First-principles data

With r2SCAN+rVV10, we obtain for Sr₂H₃I [No. 164] an E_f of -1.0 eV per atom.
Calculations on Ag₂Ga₂SeS₃ [No. 5] with r2SCAN+rVV10 yield an average volume per atom of 22 Å³ per atom.
With DFT-r2SCAN, we obtain for Mn₂Fe₃Al₃ [No. 8] a net magnetization of 0.0 Bohr magnetons per atom.
With r2SCAN+U, we obtain for Ba₇CuRu₁₆O₄₈ [No. 8] a bulk modulus B of 85 GPa.